Calculated properties

When MgNiGe2O6 [R3, #146] is calculated with r²SCAN (remark: the magnetic order is undecided), the net magnetic moment μ is 0.20 μ_B/atom.
When CoAsS [P213, #198] is calculated with r²SCAN, the net magnetic moment μ is 0.00 μ_B/atom.
We ran r²SCAN on In2S3 [I41/amd] and found that its net magnetic moment μ is 0.00 μ_B/atom.
We ran LDA on Pd2HfIn [Fm-3m, #225] and found that its net magnetic moment μ is 0.00 μ_B/atom.
When Rh4Zn3Ge [P4/mmm, #123] is calculated with r²SCAN, the net magnetic moment μ is 0.00 μ_B/atom.
We ran HSEsol on HgIn4Te3 [P2/c, #13] and found that its net magnetic moment μ is 0.00 μ_B/atom.
When Tl2WO4 [P-3m1] is calculated with r²SCAN+rVV10, the net magnetic moment μ is 0.00 μ_B/atom.
We ran r²SCAN+rVV10 on RbNaSnTe5 [I4/mcm, #140] and found that its net magnetic moment μ is 0.00 μ_B/atom.
We ran r²SCAN+rVV10 on Mg2TaN2 [P-3m1, #164] and found that its net magnetic moment μ is 0.00 μ_B/atom.
When Ba8HfTi7O24 [I4mm, #107] is calculated with r²SCAN+rVV10, the net magnetic moment μ is 0.00 μ_B/atom.
When Bi2SiSe4 [R3m, #160] is calculated with r²SCAN+rVV10, the net magnetic moment μ is 0.00 μ_B/atom.
When Ca4LaTe5 [I4/mmm] is calculated with r²SCAN, the net magnetic moment μ is 0.00 μ_B/atom.
When CdMoN2 [P63/mmc] is calculated with r²SCAN, the net magnetic moment μ is 0.00 μ_B/atom.
We ran r²SCAN+rVV10 on Zn3In2Te6 [R3, #146] and found that its net magnetic moment μ is 0.00 μ_B/atom.
When La5Cu2Au3Al15 [I4mm, #107] is calculated with r²SCAN, the net magnetic moment μ is 0.00 μ_B/atom.
We ran r²SCAN+rVV10 on SnWO4 [Pnna] and found that its net magnetic moment μ is 0.00 μ_B/atom.